Within HISS + transition-state theory with r2SCAN prefactors, H_i in a melt-quenched a-InGaZnO4 model, dT/dt = -270 K/ps during the quench (N = 168 atoms, sample 6) (remark: a learned potential made the glass; the activation energy is too high, to judge by measurements) is found to have a log10 of the effective defect diffusivity in cm²/s at 300 °C, Fermi level at the conduction band minimum, including trapping at charge -1 of -14.3.